Simulation summary

Task: estimate the binary-encounter-Bethe (BEB) theory on G0W0 levels//ωB97X-D3(BJ) result for gaseous GeH2(OH)2 (name: dihydroxygermane) (remark: this method missed its lab check).
Answer: total electron-impact ionization cross section at the peak 7.84 Å²

Q: What does G0W0@ωB97X-D3(BJ)//ωB97X-D3(BJ) give for gaseous IO (name: iodine monoxide) (remark: not checked against measurements)?
A: The binding energy of occupied level 1, counted from the highest, with levels of like energy grouped is 9.7 eV, the binding energy of occupied level 2, counted from the highest, with levels of like energy grouped is 10.1 eV, the binding energy of occupied level 3, counted from the highest, with levels of like energy grouped is 10.8 eV, the binding energy of occupied level 4, counted from the highest, with levels of like energy grouped is 11.9 eV, the binding energy of occupied level 5, counted from the highest, with levels of like energy grouped is 13.1 eV and the binding energy of occupied level 6, counted from the highest, with levels of like energy grouped is 13.5 eV.

Task: estimate the r²SCAN on r²SCAN+rVV10 geometries result for a C atom (in C4H12NSi; bonded to 3 H and N; one of 2 alike) of reacted SiMe3(NMe2) (split into C4H12NSi (on Ta), CH2 (on Ta) and H (on Ta)) on bare θ-TaN(0001), ending in Ta (coverage 1.12 per nm²) (remark: the surface is metastable, as it has a lower form; other products may be lower).
Answer: Bader effective charge of carbon in the ground state 0.31 e, net Bader charge of the core-ionized carbon atom, core-hole charge included -0.80 e, change in adsorbate Bader electron population from the ground state to the core-hole state (overestimates electron transfer) 0.60 and max–min spread in initial-state C 1s chemical shifts among like atoms 0.17 eV

Q: What does RPBE give for a Ge DB backed by three Ge atoms near the Ge(001)/HfO2 interface (0.6 Å into the Ge from interface 1, the upper (001) face of Ge against HfO2, total charge 0, reaction: Ge-H → H in one of that atom's back bonds) (remark: one path at one site in one model; the bonds that change differ from those named; not checked against measurements)?
A: The energy of the transition state relative to the neutral passivated site alone is 0.26 eV and the energy of the final state relative to the neutral passivated site alone is 0.18 eV.

Q: What does HSE06 on r²SCAN+rVV10 geometries give for the polar Pca2₁ phase of Hf0.5Zr0.5O2 with 3.12 cat.% Ba and compensating vacancies on 1.56% of O sites (+2% biaxially strained (111) film, disorder represented by a single Zr16Hf15BaO63 SQS, concerted polarization flip, polar and spacer layers exchanging roles) (remark: not checked against measurements; may be too low, as this method's own top may lie elsewhere; another path to the same state is lower)?
A: The polarization reversal barrier is 35.2 meV per formula unit.

Q: What does HSE06 on r²SCAN geometries give for an O atom (bonded to 3 Ga at 1.84 to 1.92 Å) in amorphous indium-gallium oxide (1:5 In:Ga) (undefected host, quenched structure no. 3) (remark: such values missed their lab check; a learned potential made the glass)?
A: The ¹⁷O C_Q is 7.33 MHz.

Task: estimate the DFT-r2SCAN result for a pair made of N incorporated on the S sublattice and Nb incorporated on the Mo sublattice in molybdenite (MoS2) (P63/mmc) (2H phase, experimental lattice parameters, -1 charge state, Cs symmetry).
Answer: average distance between the defect N atom and 2 neighboring Mo atoms 2.003 Å and total spin magnetic moment 1 μ_B

Q: What does DFT-PBEsol give for the band of the O-H stretch of hydrogen-bonded OH bonded to Si (one mode per cell) at the reacting site after the step Hf-O-H* + TiCl4 → Hf-O-TiCl3* + HCl (earlier: HfCl4 binds at O-H and loses Cl as HCl, then H2O replaces the grafted group's Cl with OH, releasing HCl (three times)) on SiO2(101) (α-cristobalite, 4.9 single silanols/nm²) (in-plane cell area of 1.6 nm²) (remark: such values missed their lab check in r2SCAN+rVV10; the product may have lower forms)?
A: The harm. freq. is 3296 cm-1.

Q: What does DFT-r2SCAN give for NiAl (Pm-3m) (shear plane (110), shear direction [1-10], remaining stresses zero) (remark: past the first instability in r2SCAN)?
A: The lowest phonon frequency at 49% shear strain (small-supercell wavevectors, translational modes excluded, negative if imaginary) is -1.86 THz and the lowest phonon frequency at 52.5% shear strain (small-supercell wavevectors, translational modes excluded, negative if imaginary) is -3.41 THz.

Task: estimate the DFT-r2SCAN result for an O atom (bonded to 4 Zn at 1.90 to 2.04 Å) in amorphous gallium-zinc oxide (1:2 Ga:Zn) (undefected host, quenched structure no. 4) (remark: such values missed their lab check; a learned potential made the glass).
Answer: ¹⁷O C_Q 1.88 MHz and EFG asymmetry parameter η 0.29

Task: estimate the r²SCAN on r²SCAN+rVV10 geometries result for hexagonal 2H-MoS2 (P63/mmc) with Mo sites 4.17% occupied by Os (7.7×10²⁰ dopants/cm³) (bulk, neutral dopants in a periodic supercell, pristine r2SCAN+rVV10 lattice constants, C2v site symmetry, SOC neglected) (remark: not checked against measurements).
Answer: conduction valley energy at K relative to the CB edge, undoped host 0.064 eV and doped-minus-undoped energy of the conduction valley at K relative to the conduction band edge 0.006 eV

Q: What does binary-encounter-Bethe (BEB) theory on G0W0 levels//ωB97X-D3(BJ) give for gaseous WSCl3 (name: trichlorosulfidotungsten) (remark: not checked against measurements)?
A: The total electron-impact ionization cross section at 8 eV is 0.00264 Å², the total electron-impact ionization cross section at 10 eV is 0.194 Å², the total electron-impact ionization cross section at 12 eV is 0.688 Å², the total electron-impact ionization cross section at 15 eV is 3.19 Å², the total electron-impact ionization cross section at 20 eV is 7.98 Å² and the total electron-impact ionization cross section at 30 eV is 14.0 Å².

Q: What does RPBE ΔSCF on r²SCAN+rVV10 geometries give for a surface Si atom (bonded to 4 Ni and Si, and to Ti of the adsorbate; 0.1 Å below the adsorbate-free surface's top heavy atom) beside reacted TiBr4 (split into Br3Ti (on Ni and Si) and Br (on Si)) on bare NiSi (010) substrate (Pnma axes, b < a, c) (coverage 0.89 × 10¹⁴ cm⁻²) (remark: its lab check passed, but had no case like this; the thin slab distorts; the surface is metastable, as it has a lower form; other products may be lower)?
A: The BE(Si 2p3/2) relative to the Fermi edge with single-line experimental calibration is 99.14 eV and the EB(Si 2p3/2) − EB(substrate Si 2p3/2) is -0.54 eV.

Q: What does DFT-r2SCAN give for La incorporated on the Zn sublattice in MgZn3Se4 (P-43m) (alloy with an ordered atomic arrangement)?
A: The lanthanum Bader net charge at a total defect charge of +1 is 1.85 e.

Q: What does HSE06 on r²SCAN geometries give for a Zn atom (bonded to 5 O; 3.50 Å from the defect) at an O vacancy holding two H (charge +2; as one H on metal and a hydroxyl; the missing O was bonded to 1 In, 1 Ga and 1 Zn; nearest metals Ga at 2.1 Å, Zn at 2.2 Å, In at 2.7 Å, Ga at 2.8 Å and Zn at 3.1 Å) in amorphous In-Ga-Zn oxide (In:Ga:Zn = 1:4:1) (remark: such values missed their lab check; a learned potential made the glass; the sign means little, as η is near 1)?
A: The ⁶⁷Zn NMR quadrupolar coupling parameter C_Q is -12.6 MHz.

Q: What does binary-encounter-Bethe (BEB) theory on G0W0 levels//ωB97X-D3(BJ) give for gaseous TiClBr3 (name: tribromochlorotitanium) (remark: not checked against measurements)?
A: The total electron-impact ionization cross section at 12 eV is 0.437 Å², the total electron-impact ionization cross section at 15 eV is 3.62 Å², the total electron-impact ionization cross section at 20 eV is 8.60 Å², the total electron-impact ionization cross section at 30 eV is 14.5 Å², the total electron-impact ionization cross section at 50 eV is 18.6 Å² and the total electron-impact ionization cross section at 70 eV is 19.1 Å².